When Cs$_2$NaGeSb$_2$ [#72] is calculated with r²SCAN+rVV10, the lightness (L*) is 64, the redness (a*) is -1, the CIE b* is -2 and the colour coordinate C* (CIELAB) is 3.
When Zr$_4$RhPt [#65] is calculated with r²SCAN, the lightness (L*) is 82, the redness (a*) is 2, the CIE b* is 4 and the colour coordinate C* (CIELAB) is 4.
We ran r²SCAN on Ta$_{14}$NbSn [#65] and found that its lightness (L*) is 76, its redness (a*) is 4, its CIE b* is 5 and its colour coordinate C* (CIELAB) is 7.
When BaYGa [P4/nmm] is calculated with r²SCAN, the lightness (L*) is 77, the redness (a*) is -1, the CIE b* is 1 and the colour coordinate C* (CIELAB) is 2.
We ran r²SCAN on SrIrGa [P4/nmm] and found that its lightness (L*) is 75, its redness (a*) is 1, its CIE b* is 11 and its colour coordinate C* (CIELAB) is 11.
When Ca$_4$ScPd$_5$ [#123] is calculated with r²SCAN, the lightness (L*) is 83, the redness (a*) is 2, the CIE b* is 17 and the colour coordinate C* (CIELAB) is 17.
When Y$_3$As$_2$ [#164] is calculated with r²SCAN+rVV10, the lightness (L*) is 65, the redness (a*) is 11, the CIE b* is 6 and the colour coordinate C* (CIELAB) is 13.
We ran r²SCAN on V$_5$MnRu$_4$ [#123] and found that its lightness (L*) is 80, its redness (a*) is 2, its CIE b* is -2 and its colour coordinate C* (CIELAB) is 3.